ordered PbZr0.5Hf0.5O3 (space group P4mm, #99) was studied in r²SCAN, where its electron band mass equals 0.33 m0.
cuprite red copper oxide was studied in PET-OMat-S (machine-learned potential) (remark: without LO-TO splitting), where its highest optical phonon frequency at Γ equals 617 cm⁻¹. Experiment gives Cu2O (Pn-3m) a highest zone-centre phonon of 79 meV (Γ4- (Γ15-) mode).
Within PBE, Ru2FeSi (ruthenium iron silicide) (space group Fm-3m, #225) is found to have an atomic volume of 13 Å3/atom.
In2GaP3 (indium gallium phosphide) (space group Imm2, #44) was studied in revPBE (remark: doubtful: it includes the strain energy of another functional's geometry), where its enthalpy of formation equals -0.3 eV atom⁻¹.
intermetallic Pt3In7 (space group Im-3m, #229) was studied in PW91 (remark: doubtful), where its average DOS within approximately ±0.4 eV of the Fermi level equals 0.280 states/eV per atom.
Within SCAN, Nb2CSi (space group R-3m, #166) is found to have an average DOS within approximately ±0.2 eV of the Fermi level of 0.649 states/eV per atom and an average band velocity magnitude at E_F of 5.153 10⁵ m/s.
LiPbAlP2 (space group Pmmm) was studied in LDA, where its average DOS within approximately ±0.2 eV of the Fermi level equals 0.390 states/eV per atom.
Within r²SCAN, ordered Sr0.5Ca0.5Ti0.5Zr0.5O3 (space group F-43m, #216) is found to have a calculated bandgap energy of 2.9 eV.
Within MACE-MPA-0 (machine-learned potential), intermetallic Mn6RuPd (space group P-6m2, #187) (remark: without LO-TO splitting) is found to have a highest optical phonon frequency at Γ of 216 cm⁻¹.
Within MACE-MPA-0 (machine-learned potential), CuMnSb (space group I-4m2) is found to have an atomic volume of 19 Å3/atom.
ordered In0.5Ga0.5P0.5As0.5 (space group P3m1, #156) was studied in HSE03, where its calculated bandgap energy equals 0.5 eV.
Within GW (G₀W₀@PBE), wurtzite AlN (space group P63mc) is found to have a calculated bandgap energy of 5.5 eV. As measured, it has a band gap of 6.28 eV.